amorphous indium gallium oxide with an atomic In:Ga ratio of 3:1, O atom (bonded to 4 In; to 3 In without the defect; 3.65 Å from the defect) at interstitial H (charge -1; as a hydroxyl; nearest metals Ga at 2.5 Å, In at 2.6 Å, In at 2.9 Å, Ga at 3.0 Å and In at 3.1 Å) | DFT (r2SCAN) (remark: such values missed their lab check; a learned potential made the glass; metals trap two of the electrons, and in HSE06 such forms are almost never as stable as charge +1) | ¹⁷O quadrupolar coupling constant C_Q 4.36 MHz | η (EFG) 0.78
amorphous InGaZnO4 (cooled at 3 K/ps), O atom (bonded to 1 In, 2 Ga and 1 Zn; 3.78 Å from the defect) at an O vacancy (charge +2; the missing O was bonded to 3 Ga; nearest metals Ga at 1.7 Å, Ga at 2.1 Å, Ga at 2.7 Å, Ga at 2.7 Å and In at 3.3 Å) | LAK on r2SCAN geometries (remark: such values missed their lab check; a learned potential made the glass; includes a lasting rearrangement of the glass) | ¹⁷O quadrupolar coupling constant C_Q -2.90 MHz
In-Ga-Zn oxide (amorphous, 1:1:2 metal atomic ratio), O atom (neighbours Zn at 1.90 Å (which has 4 O), Zn at 2.17 Å (5 O), In at 2.20 Å (4 O), In at 2.34 Å (6 O); 2.48 Å from the defect) at interstitial H (charge -1; as H on metal; nearest metals Zn at 1.8 Å, In at 1.9 Å, Zn at 2.9 Å, Ga at 3.0 Å and Zn at 3.2 Å) | HSE06 on r2SCAN geometries (remark: such values missed their lab check; a learned potential made the glass; usually not the lowest form at this charge) | ¹⁷O quadrupolar coupling constant C_Q 3.04 MHz | η (EFG) 0.24
In-Ga-Zn oxide (amorphous, 1:3:2 metal atomic ratio), O atom (bonded to 1 In, 2 Ga and 1 Zn; 2.70 Å from the defect) at an O vacancy holding one H (charge +1; as H on metal; the missing O was bonded to 1 In and 2 Ga; nearest metals Ga at 1.9 Å, Ga at 1.9 Å, In at 2.7 Å, Zn at 3.4 Å and In at 3.5 Å) | LAK on r2SCAN geometries (remark: such values missed their lab check; a learned potential made the glass) | ¹⁷O quadrupolar coupling constant C_Q -3.44 MHz
amorphous In-Ga-Zn oxide (In:Ga:Zn = 1:3:6), O atom (bonded to 1 In and 3 Zn; 3.98 Å from the defect) at interstitial H (charge -1; as a hydroxyl; nearest metals Zn at 2.4 Å, Zn at 2.5 Å, Ga at 2.8 Å, Ga at 2.9 Å and Zn at 2.9 Å) | HSE06 on r2SCAN geometries (remark: such values missed their lab check; a learned potential made the glass; it may ionize in a larger cell; metals trap two of the electrons, and in HSE06 such forms are almost never as stable as charge +1) | ¹⁷O quadrupolar coupling constant C_Q -3.75 MHz
In-Ga-Zn oxide (amorphous, 2:2:1 metal atomic ratio), O atom (bonded to 3 In and 1 Ga at 1.88 to 2.48 Å), melt-quench model no. 5, without defects | LAK on r2SCAN geometries (remark: such values missed their lab check; a learned potential made the glass) | ¹⁷O quadrupolar coupling constant C_Q -3.48 MHz
amorphous indium zinc oxide with an atomic In:Zn ratio of 5:1, O atom (bonded to 3 In and 1 Zn; 3.12 Å from the defect) at an O vacancy (charge 0; the missing O was bonded to 3 In; nearest metals In at 1.9 Å, In at 2.5 Å, In at 2.5 Å, In at 3.1 Å and In at 3.3 Å) | DFT (r2SCAN) (remark: such values missed their lab check; a learned potential made the glass; it may ionize in a larger cell) | ¹⁷O quadrupolar coupling constant C_Q 1.17 MHz | η (EFG) 0.86
In-Ga-Zn oxide (amorphous, 3:2:1 metal atomic ratio), O atom (bonded to 1 In and 2 Ga at 1.85 to 2.20 Å), melt-quench model no. 2, without defects | LAK on r2SCAN geometries (remark: such values missed their lab check; a learned potential made the glass) | ¹⁷O quadrupolar coupling constant C_Q 5.61 MHz
amorphous indium gallium oxide with an atomic In:Ga ratio of 1:1, O atom (neighbours In at 2.02 Å (which has 6 O), In at 2.15 Å (7 O), In at 2.16 Å (5 O), In at 2.30 Å (4 O); 3.28 Å from the defect) at an O vacancy holding one H (charge -1; as H on metal; the missing O was bonded to 3 In and 1 Ga; nearest metals In at 2.0 Å, Ga at 2.1 Å, In at 2.2 Å, In at 2.4 Å and Ga at 3.2 Å) | DFT (r2SCAN) (remark: such values missed their lab check; a learned potential made the glass; it may ionize in a larger cell; metals trap two of the electrons, and in HSE06 such forms are almost never as stable as charge +1; the sign means little, as η is near 1) | ¹⁷O quadrupolar coupling constant C_Q -2.38 MHz | η (EFG) 0.86